Simulation summary

A Cu–La defect pair (Cu_{i}–La_{Hf}) in monoclinic hafnia (charge -1, spin 1/2, about C1 symmetry, nucleus: Cu with 3 O at 1.94 to 2.23 Å and 4 Hf at 2.59 to 2.77 Å, part of the defect and with the most spin) was studied in DD-PBE0 on HSE06 geometries (remark: transition-metal guests' couplings missed their lab check; this charge is never the stable one; the orbital term is left out, and may be large), where its ⁶³Cu anisotropic hyperfine constant b (A∥ = a + 2b) equals 40.1 MHz.
Within rev-vdW-DF2, the band of the Si-O stretch of OH bonded to Si (the higher in wavenumber of 2 such; one mode per cell) at the reacting site before the step Al-O-H* + Hf(NMe2)4 → Al-O-Hf(NMe2)3* + HNMe2 (earlier: AlMe3 monomer binds at O-H and loses Me as CH4, then H2O replaces the grafted group's Me with OH, releasing CH4 (twice)) on α-cristobalite SiO2(101) with 4.9 single silanols per nm² (1.6 nm² cell) (remark: not checked against measurements) is found to have a surface-normal component of the infrared intensity per cell of 79 km/mol.
The reaction 1/2 O2(g) → O(surface) on Nb(110) surface carrying 3.3 adsorbed oxygen atoms per nm², with no termination before adsorption (0.92 nm² cell) was studied in r2SCAN+rVV10 (remark: this method missed its lab check), where its mean ΔE_rxn from zero up to this coverage equals -5.26 eV and its average ΔE of reaction over the coverage range from 1.1 per nm² to the present coverage equals -5.31 eV.
SiCl4* dissociation into SiCl3* and Cl* on Si-terminated NiSi2(111) with 15.6 preadsorbed Ni atoms per nm² (1.15 nm² cell) was studied in harmonic transition-state theory on RPBE//rev-vdW-DF2 (remark: DFT didn't follow the whole path), where its log10 of the site-normalized backward rate constant in s⁻¹ at unit coverages, 300 °C equals 2.4 and its log10 γ at 300 °C, γ = reaction probability per gas-surface collision equals -8.5.
Ge on Ga's site next to Li on Ga's site in wurtzite GaN (P63mc) (charge +1, spin 1, about C1 symmetry, nucleus: Ga with 4 N at 1.93 to 1.95 Å, 3.88 Å from the atom with the most spin) was studied in PBEsol on HSE06 geometries, where its nuclear quadrupole coupling constant (NQCC) of gallium-69 equals 9.62 MHz and its N↑ − N↓ in the atom's Voronoi cell equals 0.000 electrons.
Within DD-r2SCAN, a C–Bi defect pair (C_{Si}–Bi_{Si}) in Si (silicon) (net spin 1 μB at charge 0 and 0 μB at charge -1) is found to have a ΔQ (0/-1) of 1.26 amu^½ Å and a peak atomic displacement for the 0/-1 charge-state pair of 0.22 Å.
Within optB88-vdW on rev-vdW-DF2 geometries, an ordered monolayer of the carboxylic acid C5H10O2 (R-COOH → RCOO* + H*, R = butyl, H* on a surface anion) on Al2O3(0001) (α phase, clean surface) (remark: not checked against measurements; a small difference, which magnifies errors) is found to have a differential reaction energy per molecule from 2.56 to 3.41 molecules/nm² (negative = favorable) of -2.7 eV and a differential reaction energy per molecule from 3.41 to 5.11 molecules/nm² (negative = favorable) of -2.4 eV.
Within HSE06, an O–Mg defect pair (O_{N}–Mg_{Al}) in AlN (aluminum nitride) (charge +1, spin 1/2, about Cs symmetry, nucleus: Al with 4 N at 1.87 to 1.91 Å, 1.91 Å from the atom with the most spin) (remark: the isotropic part lacks core polarization) is found to have a smallest-magnitude principal component of A(²⁷Al) of -23.5 MHz, a principal ²⁷Al hyperfine coupling of second-largest magnitude of -27.5 MHz and a ²⁷Al principal hyperfine constant Aii (largest in magnitude) of -28.5 MHz.
Within r2SCAN-D4/SMD//B3LYP-D4, the hydrolysis of the Ge-Ge bond in GeH2(GeH3)-GeH3 (a cluster model of germanium) in aqueous solution (1 further explicit water, in pure water, direct path with no adduct) (remark: this method missed its lab check; a lower path may exist; ωB97M-V's barriers for Ge and SiGe are far above those from measured etch rates) is found to have a ΔG‡ at 25 °C (maximum rise in G from the reactants or any prior minimum) of 183.2 kJ/mol and a log10 of the reaction rate per bond in 1/s from the Eyring equation for pure water at 25 °C of -19.3.
An In atom (bonded to 4 O and 1 H; to 5 O without the defect; 2.27 Å from the defect) at an O vacancy holding one H (charge +1; as H on metal; the missing O was bonded to 2 In and 2 Zn; nearest metals Zn at 1.9 Å, In at 2.2 Å, In at 2.3 Å, Zn at 2.7 Å and In at 3.8 Å) in amorphous oxide of In and Zn in the atomic ratio 5:1 was studied in HSE06 on r2SCAN geometries (remark: such values missed their lab check, which had only other elements; a learned potential made the glass), where its C_Q(¹¹⁵In) equals 157 MHz.
Within PBEsol ΔSCF on r2SCAN+rVV10 geometries, a C atom (in C11H25HfN3; bonded to H, 2 C and Hf; one of 5 alike) of reacted HfCp(NMe2)3 (turned into C11H25HfN3 (with H2 from the slab, on O)) on hydroxylated (010) face of beta-Ga2O3 bearing 5.8 terminal and 5.8 bridging OH groups per square nanometer (coverage 0.73 per nm²) (remark: its lab check passed, but had no case like this; other products may be lower) is found to have a C 1s binding energy (referenced to the vacuum level of the adsorbate-free surface, calibrated to one measured line) of 289.97 eV.
Within HSE06, Pd incorporated on the Sb sublattice (Pd_{Sb}) in rhombohedral antimony(III) telluride is found to have a distance between Pd and its nearest neighbor Te in the -1 charge state of 2.67 Å, a Pd displacement from the ideal lattice site, charge state -1 of 0.21 Å, a distance between Pd and its nearest neighbor Te in the -3 charge state of 2.63 Å and a Pd displacement from the ideal lattice site, charge state -3 of 1.66 Å.
Within RPBE, Mg grain-boundary diffusion in the (10-11)[1-210] symmetric tilt GB of HCP Ru (remark: the same calculation in r2SCAN missed its lab check) is found to have a Mg–V pair migration energy along [1-210] (Ru sites) of 1.88 eV and a Mg–V pair migration energy along [10-1-2] (Ru sites) of 2.52 eV.
Within harmonic transition-state theory on rev-vdW-DF2, MoF5(a) → MoF4(a) + F(a) on the Mo(110) surface with a preadsorbed zinc density of 14.3 atoms/nm² (1.12 nm² cell) (remark: this method missed its lab check on clean surfaces' barriers; the barrier may be too high, as the path starts above the reactants' lowest state; may be too fast, as any rise to the separated fragments isn't counted) is found to have a log10 of the forward rate constant in s⁻¹ at 200 °C of 10.5, a log10 of the forward rate constant in s⁻¹ at 300 °C of 11.0, a log10 of the forward rate constant in s⁻¹ at 400 °C of 11.4 and a log10 γ at 300 °C, γ = reaction probability per gas-surface collision of 0.0.
Ru(CH3C(O)CHC(CH2)O)(acac) adsorbed on Al/Ru-terminated RuAl(110) (acac: acetylacetonate) was studied in rev-vdW-DF2, where its longest C-C bond length in the adsorbate equals 1.52 Å, its largest Ru-O bond length inside the adsorbate equals 2.12 Å and its largest C-O bond length inside the adsorbate equals 1.38 Å.
Within TASK, V_Ga near the interface of pseudomorphic Al0.25Ga0.75N on GaN(0001) (1.6 Å into the Al0.25Ga0.75N from interface 1, the Ga face, (0001), of GaN against Al0.25Ga0.75N, at a site bonded to 4 N) (remark: one site in one model; the same calculation in HSE06 missed its lab check) is found to have a 0/-1 trap level above the GaN valence band edge of 0.87 eV, a -1/-2 trap level above the GaN valence band edge of 1.24 eV and a -2/-3 trap level above the GaN valence band edge of 1.73 eV.
a shorted capacitor of wurtzite Al0.67Sc0.33N (0001) between Mo(110) electrodes (8 cation planes thick, ordered alloy with zigzag chains of the rarer cation, bcc Mo strained to fit the film, abrupt single-domain model, with Sc in place of all the outermost cations at its top interface, polarized away from the top interface) was studied in TASK on r2SCAN+rVV10 geometries (remark: not checked against measurements; carriers spilled into the film in r2SCAN+rVV10, so barriers and fields reflect a pinned band edge, not the interface), where its change in the top electron barrier on going from the stoichiometric to the off-stoichiometric interface equals -1.79 eV.
An O atom (bonded to 2 In and 1 Ga; 2.69 Å from the defect) at interstitial H (charge -1; as H on metal; nearest metals Ga at 1.6 Å, In at 2.0 Å, Zn at 3.0 Å, Ga at 3.1 Å and In at 3.5 Å) in non-crystalline In–Ga–Zn oxide with [In]:[Ga]:[Zn] = 2:3:1 was studied in r2SCAN (remark: not checked against measurements; a learned potential made the glass; usually not the lowest form at this charge; includes a lasting rearrangement of the glass; without the cell's charged background, about 0.2 eV higher per unit of positive charge; with the core hole its sign may differ), where its initial-state ΔBE(O 1s) vs. the O mean in the defect-free film equals -0.19 eV and its O 1s binding energy shift without final-state effects, relative to the same atom in the absence of the defect equals -0.05 eV.
Within r2SCAN, Ru-site Mo at the commensurate RuAl(110)/TaN(0001) heterointerface, with TaN in the WC structure type and Ta-terminated (one solute atom per 1.51 nm², matched at 6:10 surface cells, rotated by 24.7°, TaN strained by 1.6% and -0.5%) (remark: this method missed its lab check; an idealized interface, with no sites tried inside the TaN; its electronic state is unsure; the host has moments that may be an artifact; the conductor would break within itself first) is found to have a Rice-Wang strengthening energy per solute atom (positive = strengthening, negative = embrittling), solute remaining on the RuAl surface of -0.89 eV and a W_sep(segregated) − W_sep(clean) per unit area, solute on the RuAl fracture surface of -0.09 J m⁻².
loss of a C atom from CCF2* to the Rh(100) surface, leaving CF2* + C* was studied in rev-vdW-DF2, where its transition-state C–C bond length for the bond being broken equals 2.00 Å, its magnitude of the TS imaginary frequency with the slab atoms held fixed equals 509 cm^-1, its total net Bader charge of the adsorbed species in the TS geometry equals -0.55 e and its ZPVE correction to the forward barrier height equals -0.06 eV.
An O atom (bonded to 1 In and 2 Ga; 2.52 Å from the defect) at an O vacancy with one H 2.3 Å away (charge -1; as H on metal; the missing O was bonded to 1 In and 3 Ga; the metals nearest to the vacant site are Ga at 1.6 Å, Ga at 1.7 Å, Ga at 2.3 Å, In at 2.7 Å and Ga at 3.3 Å) in amorphous oxide of In and Ga in the atomic ratio 1:2 was studied in LAK on r2SCAN geometries (remark: such values missed their lab check; a learned potential made the glass; metals trap two of the electrons, and in HSE06 such forms are almost never as stable as charge +1; the sign means little, as η is near 1), where its ¹⁷O QCC (C_Q) equals -3.93 MHz.
Within transition-state theory with Eckart tunneling on PW6B95-D3(BJ)//ωB97X-D3(BJ), the gas-phase protolysis SiCl(CH3)3 + CH3C(O)OH → SiCl(CH3)2(OC(CH3)(O)) + CH4 (remark: the same calculation in ωB97M-V missed its lab check on rates) is found to have a log10 of the high-pressure-limit rate constant (cm³ molecule⁻¹ s⁻¹) at 100 °C of -35.4, a log10 of the high-pressure-limit rate constant (cm³ molecule⁻¹ s⁻¹) at 200 °C of -31.3, a log10 of the high-pressure-limit rate constant (cm³ molecule⁻¹ s⁻¹) at 300 °C of -28.5 and a log10 of the high-pressure-limit rate constant (cm³ molecule⁻¹ s⁻¹) at 400 °C of -26.6.
Ca on Zr's site next to Si on Zr's site in monoclinic ZrO2 (P21/c) (charge -2, C1 symmetry, local vibrational mode: the 3rd highest of 3) was studied in PBEsol at r2SCAN's lattice (remark: its lab check passed, but had no case like this; may lie within the host's longitudinal optical band), where its harmonic vibrational frequency equals 798 cm^-1.
One Ne atom in a-InGaZnO4 (at one cell's lowest site, centred 2.39 Å from the nearest atom of the undisturbed glass, closest contact Ne to Zn 2.47 Å, at rest) was studied in r2SCAN+rVV10 (remark: a learned potential made the glass), where its harmonic vibrational frequency of the guest's highest mode with the glass atoms frozen equals 230 cm^-1, its rigid-host harmonic frequency ω of guest mode 2 (in descending order of frequency) equals 200 cm^-1 and its 3rd highest harmonic frequency of the guest (host atoms fixed) equals 100 cm^-1.